| Crystal | Space group | Case | Functional | Surface energy γ [J/m²] |
|---|---|---|---|---|
| LiBC₅ | Amm2, orthorhombic | (010) face, 3.8 Å thick layer | PBE | 3.50 |